BeRuS2 (P3m1) was studied in r²SCANh, where its formation energy equals -0.72 eV per atom.

ScNi₂As₂ (No. 139) was studied in DFT (r2SCAN), where its formation energy equals -0.67 eV per atom.

Within r²SCAN+rVV10, TlBi₂O₄Br (No. 32) is found to have a formation energy of -1.00 eV per atom.

Within DFT (r2SCAN), copper magnesium tin sulfide (Cu₂MgSnS₄) (No. 6) is found to have a formation energy of -0.67 eV per atom.